Calculated properties

PBEsol predicts that the (010) surface of LiSeAsS (space group Cm) (5.3 Å film) has an ionization potential (IP) of 5.2 eV.
vdW-DF predicts that a nanosheet of Zr3S2Se4 (space group C2/m) (1L) has an ionization potential (IP) of 5.9 eV.